## AlPSe4 (space group P-42c)
r2SCAN with spin–orbit coupling results
a-axis electrical conductivity per relaxation time σ/τ of the undoped material at 900 K: 4.3e-05 ×10¹⁸ per Ω m s
undoped conductivity σ along lattice vector c divided by scattering time τ at 900 K: 7.4e-05 ×10¹⁸ per Ω m s